DFT results

* clean TiN(100) surface, reaction [C4H7O]* + HfCl4 → Cl* + [C4H7O]HfCl3* at a full inhibitor layer of butanal (bound by butanal → C4H7O* + ½ H2; 5.6 per nm²), less one molecule per cell,, at a gas pressure of 10 Pa, in a 1.78 nm² simulation cell: transition-state theory on r²SCAN+rVV10 (remark: not checked against measurements; from a constrained structure, not a true saddle; the rate leaves out the wait in a deeper state, so may be far too fast; the top may be a constrained point on the way into the layer; the top of the way in, as none of the reaction's own was located; with estimated vibrations) E_a(from adsorbed state, 250 °C) in the Arrhenius rate law 0.17 eV, log10 of the reaction probability at 250 °C -2.9
* (0001) face of ruthenium with atomic oxygen adsorbed in one of every four hcp hollows (2×2 periodicity), reaction Ru(EtCp)2 → C14H17Ru* + H* (by C-H scission, on the surface's metal atoms; Ru(EtCp)2 = bis(ethylcyclopentadienyl)ruthenium) at a full inhibitor layer of butanethiol (bound by BuSH → C4H9S* + ½ H2; 5.7 per nm²), less one molecule per cell,, at a gas pressure of 10 Pa, in a 1.76 nm² simulation cell: transition-state theory on r²SCAN+rVV10 (remark: not checked against measurements; an unconfirmed saddle; the reference layer relaxed to a lower form; with estimated vibrations) E_a(from adsorbed state, 250 °C) in the Arrhenius rate law 1.45 eV, log10 of the prefactor of the reaction from the adsorbed state in s⁻¹ at 250 °C 14.1, log10 of the forward rate constant from the adsorbed state (s⁻¹) at 250 °C 0.1, log10 of the reaction probability at 250 °C -13.5
* amorphous HfO2 with 6.7×10¹⁴ OH/cm², reaction O-H* + ZrCl4 → O-ZrCl3* + HCl at a full inhibitor layer of (dimethylamino)trimethylsilane (bound by SiMe3(NMe2) + H* → SiC3H9* + C2H7N; 2.5 per nm²), less one molecule per cell,, at a gas pressure of 10 Pa, in a 1.19 nm² simulation cell: transition-state theory on HSE06-D3(BJ)//r²SCAN+rVV10 (remark: not checked against measurements; one patch of a glass that a learned potential made; with estimated vibrations) E_a(from adsorbed state, 250 °C) in the Arrhenius rate law 0.81 eV, log10 of the forward rate constant from the adsorbed state (s⁻¹) at 250 °C 5.3, common logarithm of the rate coefficient for the reverse process (per second) at 250 °C 9.8, log10 of the reaction probability at 250 °C 0.0
* methylated a-SiO2 (SiOCH model) with 2.8 Si-CH3 and 1.4 OH per nm², reaction O-H* + Cu(dmap)2 → O-Cu(dmap)* + Hdmap (Cu(dmap)2 = bis(1-dimethylamino-2-propoxo)copper), at a gas pressure of 10 Pa, in a 1.45 nm² simulation cell: transition-state theory on r²SCAN+rVV10 (remark: this method missed its lab check on sticking probabilities; one patch of a glass that a learned potential made; the slab may have a lower form) E_a(from adsorbed state, 250 °C) in the Arrhenius rate law 0.46 eV, log10 of the prefactor of the reaction from the adsorbed state in s⁻¹ at 250 °C 12.7, log10 of the forward rate constant from the adsorbed state (s⁻¹) at 250 °C 8.2, common logarithm of the rate coefficient for the reverse process (per second) at 250 °C 11.5, log10 of the reaction probability at 250 °C -0.7
* clean W(110), reaction SiH3(NSi2H6) → SiH2(NSi2H6)* + H* at a full inhibitor layer of aniline (bound by aniline → C6H6N* + ½ H2; 2.7 per nm²), at a gas pressure of 10 Pa, in a 1.48 nm² simulation cell: transition-state theory on r²SCAN+rVV10 (remark: not checked against measurements; from a constrained structure, not a true saddle; the inhibitors move aside, over an unknown barrier; the rate leaves out the wait in a deeper state, so may be far too fast; the top may be a constrained point on the way into the layer; with estimated vibrations) E_a(from adsorbed state, 250 °C) in the Arrhenius rate law 0.34 eV, log10 of the prefactor of the reaction from the adsorbed state in s⁻¹ at 250 °C 12.1, log10 of the forward rate constant from the adsorbed state (s⁻¹) at 250 °C 8.8, common logarithm of the rate coefficient for the reverse process (per second) at 250 °C -6.1, log10 of the reaction probability at 250 °C -2.2
* amorphous Al2O3 with 7.2 OH per nm², carrying the product of O-H* + RuCpEt(CO)2 → O-RuEt(CO)2* + CpH, reaction RuEt(CO)2* + H2 → RuH(CO)2* + C2H6, at a gas pressure of 10 Pa, in a 1.11 nm² simulation cell: transition-state theory on rev-vdW-DF2//r²SCAN+rVV10 (remark: not checked against measurements; a higher saddle may lie on the way; one patch of a glass that a learned potential made; the precursor's own reaction is doubtful; the slab has a lower form) E_a(from adsorbed state, 250 °C) in the Arrhenius rate law 0.64 eV, log10 of the forward rate constant from the adsorbed state (s⁻¹) at 250 °C 3.7, common logarithm of the rate coefficient for the reverse process (per second) at 250 °C 3.3, log10 of the reaction probability at 250 °C -9.0
* clean Cu(111), reaction HfI4 → HfI3* + I* at a full inhibitor layer of butylphosphonic acid (bound by BuPO3H2 → PC4H10O3* + ½ H2; 5.4 per nm²), at a gas pressure of 10 Pa, in a 1.48 nm² simulation cell: transition-state theory on rev-vdW-DF2//r²SCAN+rVV10 (remark: not checked against measurements; a higher saddle may lie on the way; a surface atom is drawn up, over an unknown barrier; an inhibitor lifts off the surface, over an unknown barrier; an unconfirmed saddle; includes a rearrangement of the surface; the inhibitors move aside, over an unknown barrier; with estimated vibrations) E_a(from adsorbed state, 250 °C) in the Arrhenius rate law 0.29 eV, log10 of the forward rate constant from the adsorbed state (s⁻¹) at 250 °C 9.9, log10 of the forward rate per site in s⁻¹ at 250 °C, ignoring the reverse reaction -1.8